DFT results

formula  system  functional  remark  ⁷¹Ga NMR quadrupolar coupling parameter C_Q [MHz]
InGaZnO$_4$ (amorphous)  Ga atom (bonded to 4 O; 3.76 Å from the defect) at an O vacancy holding one H (charge +1; as H on metal; the missing O was bonded to 2 Ga and 1 Zn; nearest metals Ga at 1.9 Å, Zn at 2.4 Å, Ga at 2.9 Å, Ga at 3.0 Å and In at 3.5 Å)  LAK on r2SCAN geometries  such values missed their lab check; a learned potential made the glass  14.1